Compound & Space group & System & Functional & Remark & Electron affinity [eV] & measured \\
\hline
tellurium-I & - & (0001) facet, 6.0 Å film & PBEsol+D3 & - & 5.23 & Te (P3121): electron affinity = 4.44 eV (298 K) \\
IGZO & R3m & (11-20) facet, 6.7 Å film & HSE06@PBE & - & 4.61 & - \\
silicon arsenide & - & two-dimensional structure & PBE+D3(BJ) & - & 3.70 & - \\
SeTeW & - & two-dimensional structure & r²SCAN & doubtful & 4.08 & - \\
CaCl2 & Fm-3m & (111) surface, 3.8 Å film & HSE06@PBE & - & 2.03 & - \\
Cl2MgNa4Te2 & I4/mmm & (100) facet, 5.9 Å film & HSEsol & - & 2.50 & - \\
β-tin(IV) nitride & - & (0001) facet, 3.4 Å film & HSEsol & - & 4.67 & - \\
Ag2O & - & (111) film, about 8 Å thick, with Se for the outermost O & SCAN & - & 4.19 & - \\
YCoO3 & R-3c & (11-20) surface, 10.6 Å film & GGA-PBE & - & 4.80 & - \\
güggenite (Cu2MgO3) & - & (100) facet, 8.1 Å film & GGA-PBE & - & 4.47 & - \\
CO4Sn & I-4 & (100) facet, 4.8 Å film & HSE06@PBE & - & 5.45 & - \\
AlIn2P2Sb & Imm2 & (010) facet, 10.7 Å film & r²SCAN & - & 4.14 & - \\
zinc-blende GeSi & - & (110) facet, 9.9 Å film, hydrogen-capped & HSE06@PBE & - & 3.11 & - \\
AgCs2F6Ga & Fm-3m & (110) facet, 9.5 Å film & GGA-PBE & - & 3.76 & - \\
PbF4 & I4/mmm & sheet, 3 layers & LDA & - & 8.62 & - \\
MgZnO2 & I41/amd & (101) surface, 7.7 Å film & GGA-PBE & - & 4.05 & - \\